CaCdO6Si2 [P-1, triclinic] | HSE06 hybrid DFT | calculated smallest direct band-gap energy E_g,dir: 5.43 eV | calculated band-gap energy (incl. SOC): 5.31 eV
PoRb2S2Ti [Cmcm, orthorhombic] | HSE06 hybrid DFT | calculated smallest direct band-gap energy E_g,dir: 1.38 eV | calculated band-gap energy (incl. SOC): 1.22 eV | calculated direct gap E_g,dir with spin-orbit coupling included: 1.22 eV
Co2F16Sr5 [Ccce, orthorhombic] | HSE06 hybrid DFT | calculated smallest direct band-gap energy E_g,dir: 4.18 eV
Gd(SeO3)F [P-1] | HSE06 hybrid DFT | calculated smallest direct band-gap energy E_g,dir: 5.82 eV
silver chromium disulfide [P63/mmc, hexagonal] | HSE06 hybrid DFT | calculated smallest direct band-gap energy E_g,dir: 2.52 eV
Br8Cd2CsNp [P-3, trigonal] | HSE06 hybrid DFT | calculated smallest direct band-gap energy E_g,dir: 3.37 eV
Li4O6PtTi [C2, monoclinic] | r2SCAN meta-GGA | calculated smallest direct band-gap energy E_g,dir: 2.80 eV | calculated band-gap energy (incl. SOC): 2.55 eV
Ag2F5Pd [C2/c, monoclinic] | HSE06 hybrid DFT | calculated smallest direct band-gap energy E_g,dir: 2.76 eV
Sn(PO4)(OH) [P-1] | r2SCAN meta-GGA | calculated smallest direct band-gap energy E_g,dir: 4.11 eV | calculated band-gap energy (incl. SOC): 4.11 eV
K2CaAs2O7 [P21/c] | HSE06 hybrid DFT | calculated smallest direct band-gap energy E_g,dir: 5.76 eV | calculated band-gap energy (incl. SOC): 5.77 eV
BiClI2 [C2/m, monoclinic] | HSE06 hybrid DFT | calculated smallest direct band-gap energy E_g,dir: 2.98 eV | calculated band-gap energy (incl. SOC): 1.87 eV | calculated direct gap E_g,dir with spin-orbit coupling included: 2.06 eV
Sr2CuZn2Sb3 [P63/mmc] | HSE06 hybrid DFT | calculated smallest direct band-gap energy E_g,dir: 0.13 eV | calculated band-gap energy (incl. SOC): 0.00 eV
potassium cuprate(III) [Cmcm, orthorhombic] | GW (G0W0 from r²SCAN) | calculated smallest direct band-gap energy E_g,dir: 3.67 eV | quasiparticle renormalization factor Z at the VBM: 0.69 | quasiparticle renormalization factor Z at the CBM: 0.71 | calculated band-gap energy (incl. SOC): 3.27 eV | calculated direct gap E_g,dir with spin-orbit coupling included: 3.67 eV
S6SrTe3 [Cmc21, orthorhombic] | HSE06 hybrid DFT | calculated smallest direct band-gap energy E_g,dir: 1.33 eV | calculated band-gap energy (incl. SOC): 1.00 eV | calculated direct gap E_g,dir with spin-orbit coupling included: 1.23 eV
Tl2SnCl4F2 [C2/m] | HSE06 hybrid DFT | calculated smallest direct band-gap energy E_g,dir: 4.53 eV | calculated band-gap energy (incl. SOC): 3.98 eV | calculated direct gap E_g,dir with spin-orbit coupling included: 4.48 eV
NaO6OsYb2 [Pmn21, orthorhombic] | HSE06 hybrid DFT | calculated smallest direct band-gap energy E_g,dir: 3.25 eV
RuTeSe [P21/c] | HSE06 hybrid DFT | calculated smallest direct band-gap energy E_g,dir: 1.76 eV | calculated band-gap energy (incl. SOC): 1.24 eV | calculated direct gap E_g,dir with spin-orbit coupling included: 1.76 eV
C2H8FN4O4P [Cc, monoclinic] | HSE06 hybrid DFT | calculated smallest direct band-gap energy E_g,dir: 6.63 eV | calculated band-gap energy (incl. SOC): 6.63 eV
O7Si2Ti2 [C2/m, monoclinic] | GW (G0W0 from r²SCAN) | calculated smallest direct band-gap energy E_g,dir: 3.14 eV | calculated band-gap energy (incl. SOC): 3.10 eV | quasiparticle renormalization factor Z at the VBM: 0.71 | quasiparticle renormalization factor Z at the CBM: 0.72
K2Co(HPO3)2·2H2O [C2/m, monoclinic] | HSE06 hybrid DFT | calculated smallest direct band-gap energy E_g,dir: 5.01 eV
Cs3F8Hg2K [P-3m1, trigonal] | HSE06 hybrid DFT | calculated smallest direct band-gap energy E_g,dir: 4.84 eV | calculated band-gap energy (incl. SOC): 4.69 eV | calculated direct gap E_g,dir with spin-orbit coupling included: 4.74 eV
C7H9ClN4O2 [P-1, triclinic] | HSE06 hybrid DFT | calculated smallest direct band-gap energy E_g,dir: 3.09 eV | calculated band-gap energy (incl. SOC): 3.09 eV
C16H12O2S [P-1] | HSE06 hybrid DFT | calculated smallest direct band-gap energy E_g,dir: 3.56 eV | calculated band-gap energy (incl. SOC): 3.45 eV
Cs3Sc2Cl9 [R-3c] | HSE06 hybrid DFT | calculated smallest direct band-gap energy E_g,dir: 5.40 eV | calculated band-gap energy (incl. SOC): 5.40 eV